First-principles data

* RhCu (Pmma): PBE+D2 (remark: doubtful: it includes the strain energy of another functional's geometry) formation energy per atom 0.14 eV atom⁻¹
* SnSi11 (Pmm2): GGA-PBEsol (remark: doubtful: the gap is so narrow that the bands may be crossed or inverted) calculated direct band gap 0.175 eV
* Hf2Zr2CN2 (R3m), -0.75% biaxial strain in the (0001) plane: rSCAN D(E) averaged from about 0.2 eV below to about 0.2 eV above EF 0.408 states/eV per atom
* Ta3VO10 (Pm), +1.6% biaxial strain in the (001) plane: r²SCAN direction-averaged hole mass mh (harmonic mean) 2.436 m_0, energy relative to the unstrained structure 5.165 meV per atom, average in-plane normal stress (+ tensile, − compressive) 3.958 GPa